Computed values

Compound	Space group	Functional	Computed band gap [eV]
intermetallic CoNi8Rh4	#12	DFT (r2SCAN)	0.00